r²SCAN run on a C dangling bond (backed by three Si) near the interface of Al2O3 on 4H-SiC(0001), 0.9 Å into the 4H-SiC from interface 2, the C face, (000-1), of 4H-SiC against Al2O3, total charge +1, reaction: among the atoms of C-H + H on an anion, a step that breaks C-H, C-Al, O-Al and O-H and forms C-H, C-H, O-Al, Al-O, O-Al, Al-H and Al-O (remark: one path at one site in one model; not checked against measurements) finished: initial-state energy relative to the neutral dangling bond, gas-phase H2 and a hole at the 4H-SiC valence-band maximum = -2.92 eV, final-state energy (relative to the neutral dangling bond alone, H2 gas and a hole at the valence edge of 4H-SiC) = -2.04 eV